Q: What does ωB97X-D3(BJ) give for gaseous ClF2⁺ (singlet, cation of: chlorine difluoride)?
A: The Hirshfeld atomic charge of Cl is 0.78 e and the q_Hirshfeld per F atom is 0.11 e.